Calculated properties

Compound & Method & Energy from the start [eV] \\
\hline
GaN: GaN with 2 Ga and 1 Mg added, in charge state +2, structure 562784 & PBEsol & 1.02 \\
HfO2: monoclinic HfO2 with 1 C and 4 H added, in charge state +2, structure 37822d & r2SCAN meta-GGA & -5.15 \\
Si: silicon with 1 Cu, 1 Si and 2 H added, in charge state +1, structure 19c7e7 & PBEsol & -1.63 \\
SiC: 4H-SiC with 2 C, 1 F and 1 N added, in charge state +1, structure 3d4119 & PBEsol & -5.04 \\